compound & system & functional & remark & result \\
\hline
aqueous cleavage of the Si-O bond of Si(CH3)2-O in the ring Si(CH3)2O(SiH2O) (a cluster model of a low-k organosilicate) by F⁻ & extra explicit waters: 3, etchant: 1 M, mechanism: associative & LC-ωPBE-D3(BJ)/SMD//B3LYP-D4 & this method missed its lab check; the change with temperature is unreliable & common logarithm of the transition-state theory (TST) rate per bond per second in 1 molar etchant at 80 °C 5.4 \\
the aqueous cleavage of the Ge-Si bond of Ge(SiH3)(OH)2-SiH3 (a cluster model of SiGe) by water & no further explicit waters, etchant at 1 mol/L, direct path with no adduct & PBE0-D3(BJ)/SMD//B3LYP-D4 & this method missed its lab check; the change with temperature is unreliable; ωB97M-V's barriers for Ge and SiGe are far above those from measured etch rates & log10 of the Eyring rate constant per bond (s⁻¹) in pure water at 80 °C -14.0; log10 of the Eyring rate constant per bond (s⁻¹) in pure water at 160 °C -9.8 \\